## alpha-NaOH (Cmcm)
r2SCAN results
remark: without LO-TO splitting
highest zone-center phonon frequency: 3771 cm⁻¹

## Rb2PdSe2 (Immm)
r2SCAN+rVV10 results
remark: without LO-TO splitting
highest zone-center phonon frequency: 233 cm⁻¹

## K2Li2Be3F10 (Fdd2)
r2SCAN+rVV10 results
remark: without LO-TO splitting
highest zone-center phonon frequency: 1001 cm⁻¹

## Sc$_{2}$KCsO$_{4}$ (Pm, monoclinic)
r2SCAN results
remark: without LO-TO splitting
highest zone-center phonon frequency: 526 cm⁻¹

## Li2ZnTiO4 (I-4)
r2SCAN results
remark: without LO-TO splitting
highest zone-center phonon frequency: 739 cm⁻¹

## BeNaBO$_{3}$ (P6$_{3}$/m, hexagonal)
r2SCAN+rVV10 results
remark: without LO-TO splitting
highest zone-center phonon frequency: 1273 cm⁻¹

## Cs2Hf2TaF15 (P4/m)
r2SCAN results
remark: without LO-TO splitting
highest zone-center phonon frequency: 705 cm⁻¹

## NbVO5 (P4)
r2SCAN results
remark: without LO-TO splitting
highest zone-center phonon frequency: 980 cm⁻¹